Simulation summary

| Formula | Space group | Case | Theory | Remark | Bulk CBM minus lowest unoccupied surface-state energy [eV] | Average surface stress (fxx + fyy)/2 (positive in tension) [N/m] |
|---|---|---|---|---|---|---|
| Ba₂BiSbO₆ | R3̄ | (101̄1) face, top layer half a layer of Bi, then O | r²SCAN | - | 0.22 | 1.0 |
| NaMn2H2Si3BO11 | P-1 | (010) surface, ending in O over 2 O | r2SCAN+U | - | 0.30 | 1.0 |
| anti-Ruddlesden–Popper Ca₄As₂O | I4/mmm | (101) face, top layer half a layer of CaO, then Ca | r²SCAN | - | 0.14 | 0.2 |
| ZnPt(CN)4 | P42/mcm | (102) surface, ending in CN over CN and ZnPt | r²SCAN | - | 0.17 | 0.5 |
| Y₄C₇ | P2₁/c | (001) face, top layer Y, then 2 C | r²SCAN | - | 0.37 | -0.7 |
| CaZn₃(CO₃)₄ | R32 | (011̄2) face, top layer O, then O, ZnC, O and O | r²SCAN | - | 0.16 | 1.0 |
| GaRuF₆ | R3̄ | (101̄4) face, top layer F, then F and GaRuF₂ | r²SCAN | - | 0.12 | 0.2 |
| PbTi₂O₅ | Pmmn | (001) face, top layer Pb, then 2 O and 2 Ti | r²SCAN | - | 0.59 | 1.0 |
| Ca3SiO | Imma | (121) surface, ending in 2 Ca over Ca | r²SCAN | The ionisation energy lies outside the usual range, so it may be wrong | 0.15 | 0.8 |
| HgGa₄P₄Se | R3m | (112̄0) face, top layer HgGa₄P₄Se, then HgGa₄P₄Se | r²SCAN | - | 0.11 | 0.9 |
| AuAlSe₂ | P4₂/m | (211) face, top layer Al, then Se | r2SCAN+rVV10 | - | 0.23 | 0.4 |
| Ag₂B₂SeS₃ | C2 | (201̄) face, top layer half a layer of Se, then B | r²SCAN | - | 0.30 | 1.1 |
| NiSb₂F₁₂ | P1̄ | (111̄) face, top layer 2 F, then 4 F | r2SCAN+U+rVV10 | - | 0.16 | 0.3 |
| YInO3 | Pnma | (001) surface, ending in O over 2 O and Y | r²SCAN | - | 1.02 | 4.6 |
| pentahydroborite (CaB₂O(OH)₆·2H₂O) | - | (011) face, top layer H, then H | r2SCAN+rVV10 | - | 0.22 | 0.3 |
| Ca₂SbF | Cmce | (110) face, top layer Sb, then Ca | r2SCAN+rVV10 | - | 0.12 | 0.1 |
| Ho₂Zn(SO₄)₂(TeO₃)₂ | P1̄ | (001) face, top layer Ho, then O | r²SCAN | 4f levels left out | 0.20 | 0.8 |
| La₃MnAlS₇ | P6₃ | (101̄0) face, top layer half a layer of Mn, then S | r²SCAN | - | 0.11 | 0.1 |
| double perovskite Ba2ScNbO6 | Fm-3m | (111) surface, ending in half a plane of Sc over BaO3 | r²SCAN | - | 0.80 | -1.0 |
| Mg₄VO₅ | I4/m | (001) face, top layer Mg₄VO₅, then Mg₄VO₅ | r2SCAN+U | - | 1.31 | 3.1 |
| La3AlCrS7 | P21 | (10-1) surface, ending in 0.5 S (out of LaS) over half a plane of Cr, S, S, LaS0.5 (out of LaS) and LaS | r²SCAN | - | 0.14 | 0.2 |
| BaNi2V2O8 | R-3 | (0001) surface, ending in half a plane of Ba over O | r2SCAN+U | - | 0.15 | 0.1 |
| Bi₂MnSe₄ | C2/m | (101) face, top layer Se, then Se and Se | r2SCAN+rVV10 | - | 0.38 | 0.3 |
| La₅Si₃O₁₃ | P6₃/m | (101̄1) face, top layer half a layer of O, then La, O, half a layer of O and LaSiO | r²SCAN | - | 0.20 | 1.0 |